First-principles data

## gas-phase dissociation GeEtCl2 → GeCl2 + C2H5
ωB97M-V//ωB97X-D3(BJ) results
remark: not checked against measurements
bond dissociation energy at 0 K: 1.11 eV

## hexagonal NbS (P$\bar{6}$m2, #187), r2SCAN structure
PBEsol + Boltzmann transport with a constant mean free path results
remark: the same calculation in r2SCAN missed its lab check
low-field Hall coefficient R$_{0}$ for H ∥ a at T = 295 K: -0.884 ×10⁻¹⁰ m³/C
R$_{H}$ (ordinary, B → 0, B ∥ c, T = 295 K, negative if electron-like): -1.26 ×10⁻¹⁰ m³/C
ordinary ⟨R$_{H}$⟩ (295 K, B → 0, orientation average): -1.01 ×10⁻¹⁰ m³/C

## clean (111) surface of rhodium, N atom (in C6H18HfN3; bonded to 2 C and Hf, and to Rh of the surface; one of 2 alike) of the adsorbed product of the step Hf(NMe2)4 → Hf(NMe2)3* + NMe2*, coverage 1.01 per nm²
r2SCAN on r2SCAN+rVV10 geometries results
remark: the product may have lower forms
N Bader charge (ground state): -1.21 e
Bader charge on N in the core-hole state, including the charge of the hole: -1.19 e
Bader electrons gained by the adsorbate upon core-hole creation (overestimates the charge transfer): 0.70

## a-GaZnO (Ga:Zn = 1:1), Zn atom (bonded to 4 O at 1.93 to 2.00 Å), defect-free, quenched sample 1
LAK on r2SCAN geometries results
remark: such values missed their lab check; a learned potential made the glass; the sign means little, as η is near 1
⁶⁷Zn quadrupole coupling constant (C_Q): 7.3 MHz

## CH3NC(CH3)NCH2 adsorbed on Ni-terminated δ-Ni2Si(100) (axes b < a < c)
rev-vdW-DF2 results
remark: this method missed its lab check on binding energies
ΔG$_{ads}$ (harmonic approximation, 200 °C, 10 Pa): -1.29 eV
ΔG$_{ads}$ (harmonic approximation, 300 °C, 10 Pa): -1.00 eV
ΔG$_{ads}$ (harmonic approximation, 400 °C, 10 Pa): -0.71 eV

## free-standing (110) slab of tetragonal (P42/nmc) HfO$_{2}$ with 6 cation layers, indexed on a 3.6 × 3.6 × 5.2 Å cell, with 2 NH3 taken up on each face per 26 Å² cell
r2SCAN+rVV10 results
remark: not checked against measurements; the lowest empty level may be a vacuum state; the film left that phase as it relaxed, and what it became depends on the search; the phase may yet survive in DFT; sensitive to the arrangement of H; the k-mesh can miss a band edge
χ (mean of both faces): 0.54 eV
theoretical VBM–CBM gap (counting any surface states): 3.32 eV

## hexagonal NbSi$_{2}$ (P6$_{2}$22, #180), exchange of a host Si atom with a neighboring Si vacancy, 2.84 Å jump with fractional vector 0.32, -0.37, 0
PBEsol + a wind-force scattering model results
remark: the same calculation in r2SCAN missed its lab check; the calculated sign isn't robust; its sign is often wrong in transition metals
electron-wind coefficient K = Z*$_{wind}$ ρ for current along the jump (negative for a push along the electron flow): -30 uOhm cm

## N on O's site in amorphous In-Zn oxide (In:Zn = 1:5), at an O site originally bonded to Zn at 1.96 Å, Zn at 1.99 Å, Zn at 2.01 Å, Zn at 2.09 Å, Fermi level at the conduction band minimum, against ½N2 and ½O2
DD-PBE0 results
remark: a learned potential made the glass; not checked against measurements, and a related check on crystals missed; a single hole may be bound too weakly; one site in one model
E$_{form}$, charge state 0: 4.61 eV

## amorphous In-Ga oxide (In:Ga = 1:1), Ga atom (neighbours O at 1.81, 1.82 and 1.86 Å; H at 1.58 Å; nearest metal Ga at 2.88 Å; 1.58 Å from the defect) at an O vacancy holding one H (charge -1; as H on metal; the missing O was bonded to 3 In and 1 Ga; nearest metals In at 2.0 Å, Ga at 2.1 Å, In at 2.2 Å, In at 2.4 Å and Ga at 3.2 Å)
r2SCAN results
remark: such values missed their lab check; a learned potential made the glass; it may ionize in a larger cell; metals trap two of the electrons, and in HSE06 such forms are almost never as stable as charge +1
⁷¹Ga quadrupole coupling constant (C_Q): -8.5 MHz
η (EFG): 0.42

## bare ruthenium(0001), reaction Ru(EtCp)(NC4H4) → Ru(EtCp)* + NC4H4* (Ru(EtCp)(NC4H4) = (ethylcyclopentadienyl)(pyrrolyl)ruthenium) at a full inhibitor layer of acetic acid (bound by AcOH → C2H3O2* + ½ H2; 7.6 per nm²), 1.57 nm² cell
optB88-vdW//r2SCAN+rVV10 results
remark: not checked against measurements; a structure isn't fully relaxed; a surface atom is drawn up, over an unknown barrier; from a constrained structure, not a true saddle; its electronic state is in doubt; the inhibitors move aside, over an unknown barrier
TS energy relative to separated reactants: 7.13 eV
E$_{a}$ from the adsorbed state: 7.82 eV
increase in TS energy caused by the inhibitor, relative to the uninhibited surface, each at its best site: 10.28 eV

## SnCl$_{2}$ + SiH$_{3}$ → SnCl + SiH$_{3}$Cl (abstraction, gas phase)
ωB97X-D3(BJ) results
S(TS) − S(separated reactants) at 298 K and 1 bar on the doublet spin surface: -148.3 J/(mol K)
change in zero-point energy on going from the free reactants to the doublet transition state: 9.7 kJ/mol

## adsorption system of WOCl$_{4}$ on hydroxylated TiO$_{2}$(001) (anatase), 4.7 terminal OH nm^-2, coverage 0.78 per nm², intact
ωB97M-V//r2SCAN+rVV10 results
remark: not checked against measurements; the real surface's reconstruction is left out
adsorption energy, defined as E(adsorbate/surface) − E(surface) − E(free adsorbate): -1.23 eV

## HfSiO4 (I41/amd), Al on Si's site, charge 0, spin 1/2, about Cs symmetry, nucleus: Si with 4 O at 1.62 to 1.64 Å, 3.95 Å from the atom with the most spin
HSE06 results
remark: a lower, rearranged state exists; the isotropic part lacks core polarization
²⁹Si a$_{iso}$: 1.22 MHz
b(²⁹Si) (A∥ = a + 2b): -0.21 MHz

## amorphous 2:3:1 indium-gallium-zinc oxide, O atom (bonded to 2 In and 1 Ga at 1.89 to 2.13 Å), defect-free, quenched sample 1
r2SCAN results
remark: such values missed their lab check; a learned potential made the glass
C_Q(¹⁷O): 5.11 MHz
η (EFG): 0.59

## wurtzite-structure ZnO with 16.7% of its cation sites occupied by Be, stress-free, one quasi-random Zn40Be8O48 cell
r2SCAN+rVV10 results
average AIM (Bader) charge of Zn: 1.28 e
average AIM (Bader) charge of Be: 1.76 e
average AIM (Bader) charge of O: -1.36 e

## O interstitial in amorphous Ga-Zn-O (Ga:Zn = 1:5), at a site where it rests at charge 0 as a peroxide ion, with O bonded to Ga at 1.93 Å, Zn at 2.03 Å, Zn at 2.18 Å, and O bonded to Zn at 2.07 Å, Ga at 2.25 Å
HSE06 results
remark: a learned potential made the glass; not checked against measurements, and a related check on crystals missed; the RPA puts such levels lower in energy; one site in one model
trap depth E$_{c}$ − E$_{t}$ (0/2-): 1.23 eV